{"formula": "wurtzite-structure AlN containing 8.33 at.% beryllium and 8.33 at.% zirconium relative to total cations", "case": "zero stress, single Al40Be4Zr4N48 SQS, monodomain state", "xc": "PBEsol", "remark": "not checked against measurements", "elastic constant C11 [GPa]": 340, "elastic constant C12 [GPa]": 137, "elastic constant C13 [GPa]": 119, "elastic constant C33 [GPa]": 284, "elastic constant C44 [GPa]": 100}
{"formula": "polar orthorhombic ZrO2 (space group 29) with cation-site Er at 6.25% and compensating O vacancies on 1.56% of the O sublattice", "case": "Zr30Er2O63 SQS (one configuration), (001) film, in-plane strain 0% biaxial, single domain, long axis labelled 1, polarization axis labelled 3 with its sense taken from the fluorite parent", "xc": "r²SCAN", "remark": "not checked against measurements", "elastic constant C11 [GPa]": 339, "elastic constant C22 [GPa]": 374, "elastic constant C33 [GPa]": 373, "elastic constant C23 [GPa]": 125, "elastic constant C13 [GPa]": 105, "elastic constant C12 [GPa]": 135}
{"formula": "polar orthorhombic ZrO2 with Ge substituting for 6.25% of the cations", "case": "Zr30Ge2O64 SQS (one configuration), (111) film, in-plane strain -2% biaxial, single domain, long axis labelled 1, polarization axis labelled 3 with its sense taken from the fluorite parent", "xc": "LDA", "remark": "not checked against measurements", "elastic constant C11 [GPa]": 382, "elastic constant C22 [GPa]": 378, "elastic constant C33 [GPa]": 366, "elastic constant C23 [GPa]": 128, "elastic constant C13 [GPa]": 131, "elastic constant C12 [GPa]": 159}
{"formula": "wurtzite-structure AlN containing 16.7 at.% zinc and 16.7 at.% germanium relative to total cations", "case": "zero stress, single Al32Zn8Ge8N48 SQS, monodomain state", "xc": "LDA", "remark": "not checked against measurements", "elastic constant C11 [GPa]": 365, "elastic constant C12 [GPa]": 137, "elastic constant C13 [GPa]": 107, "elastic constant C33 [GPa]": 376, "elastic constant C44 [GPa]": 99}